- Nb-substituted Hf site in an a-HfO2 stack with TiN(001) electrodes on both sides and 5.2 more O per square nanometre, N = 8.6×10¹³ cm⁻², 2.6 Å from the electrode's outermost plane at interface 1, site with 1 N and 7 O bonds: DFT-r2SCAN (remark: one site in one model; only its sign was checked against measurements) electron Schottky barrier shift (positive if the effective work function rises) -0.15 eV
- Al-substituted Ta site in an a-Ta2O5 stack with TiN(001) electrodes on both sides and 5.2 more O per square nanometre, N = 8.6×10¹³ cm⁻², 2.8 Å from the electrode's outermost plane at interface 1, site with 1 N and 6 O bonds: LAK (remark: one site in one model; includes a wider rearrangement of the stack; only its sign was checked against measurements) electron Schottky barrier shift (positive if the effective work function rises) 0.00 eV
- Si-substituted Zr site in an a-ZrO2 stack with TiN(001) electrodes on both sides and 5.2 more O per square nanometre, N = 8.6×10¹³ cm⁻², 2.5 Å from the electrode's outermost plane at interface 1, site with 1 N and 6 O bonds: DFT-r2SCAN (remark: one site in one model; includes a wider rearrangement of the stack; only its sign was checked against measurements) electron Schottky barrier shift (positive if the effective work function rises) -0.01 eV
- Y on Hf's site in a stack of monoclinic HfO2(010) between Mo(110) electrodes, 2.6 Å from the electrode's outer plane at interface 1, at a site bonded to 1 Mo + 5 O, 9.4×10¹³ per cm²: DFT-HSE06 (remark: one site in one model; only its sign was checked against measurements) electron Schottky barrier shift (positive if the effective work function rises) 0.10 eV